Simulation summary

| crystal | symmetry | theory | result |
|---|---|---|---|
| monoclinic CrFe2SnC | C2/m, #12 | r2SCAN | d ln μ/d ln V of the magnetic moment μ 1.40; modulus of hydrostatic compression 125 GPa |
| Na3PaSn2Se6 | C2/m | r2SCAN+rVV10 | electric field gradient Vzz at Pa 10.9 ×10²¹ V/m²; quadrupole asymmetry parameter for protactinium 0.16; electric field gradient Vzz at Sn -0.75 ×10²¹ V/m²; quadrupole asymmetry parameter for tin 0.42 |
| tetragonal Cs2TlCaCl5 | P4/mmm, #123 | r2SCAN+rVV10 | energy spacing of the two uppermost valence bands 0.38 eV |
| tetragonal DyCoC | P42/mmc, #131 | r2SCAN | N(EF) 0.24 per eV per atom |